{"compound": "Sc4P3N", "space_group": "Pm-3m", "method": "PET-OMat-S (machine-learned potential)", "remark": "doubtful: the cell and its end members may not have kept one structure", "ΔH_mix relative to ScN (Fm-3m) and ScP (Fm-3m) [meV/atom]": 257.9}
{"compound": "cubic Sc4PN3", "space_group": "#221", "method": "PET-OMat-S (machine-learned potential)", "remark": "doubtful: the cell and its end members may not have kept one structure", "ΔH_mix relative to ScN (Fm-3m) and ScP (Fm-3m) [meV/atom]": 345.6}